Calculated properties

crystal; space group; system; theory; remark; anisotropic ¹⁹³Ir hyperfine constant b (A∥ = a + 2b) [MHz]
alpha-Al2O3; R-3c; Ir on Al's site, charge -1, spin 1/2, about C1 symmetry, nucleus: Ir with 6 O at 2.04 to 2.27 Å, part of the defect and with the most spin; DD-PBE0 on HSE06 geometries; "transition-metal guests' couplings missed their lab check; the orbital term is left out, and may be large; the isotropic part lacks core polarization"; 20.7